According to DFT (LDA), ZnHfN2 (space group I-42d) has a conduction-band effective mass of 0.59 m0. At the DFT (r2SCAN) level, HfTi4Mn (space group C2/m) (-2.4% biaxial strain in the (001) plane) shows a cell volume per atom of 16.1 Å3/atom. According to hybrid DFT (HSE06), Na2PbGeSe4 (space group Cm) (+2.25% biaxial strain in the (010) plane) has a largest Ge–ligand distance in the first coordination shell of 2.414 Å. At the hybrid DFT (HSE06) level, La2ZrTaGe2 (space group Immm) shows a lowest zone-center optical phonon frequency (negative if imaginary) of 78.08 cm-1. At the optB88-vdW level, MgTa2Ti (space group P4/mmm) (remark: without LO-TO splitting) shows an ω_max(Γ) of 244 cm-1. According to SCAN, purple plague (AuAl2) (space group Fm-3m) (-1.5% biaxial strain in the (111) plane) has a DOS within ~0.2 eV of E_F of 0.286 states/eV per atom, an average band velocity magnitude at E_F of 11.21 10⁵ m/s, an energy relative to the unstrained structure of 5.670 meV per atom and an average of the two in-plane principal stresses (tension taken as positive) of -3.281 GPa. At the DFT (r2SCAN) level, Ag2Rh3Zn (space group P4/mmm) shows a DOS within ~0.2 eV of E_F of 1.106 states/eV per atom, a spin polarization near the Fermi level of -51.07 % and a maximum site-projected spin moment of 0.983 Bohr magnetons. At the DFT-PBEsol level, Pd2AuAl3 (space group P4/mmm) (lattice fixed to that of Pd2NiAl3) shows a bulk resistivity at room temperature of 6.4 micro-ohm cm.